Computed values

orthorhombic TaV3W4 [#47] / r²SCAN / elastic constant (C11): 387 GPa / elastic constant (C12): 189 GPa / elastic constant (C13): 192 GPa / elastic constant (C22): 341 GPa / elastic constant (C23): 225 GPa / elastic constant (C33): 364 GPa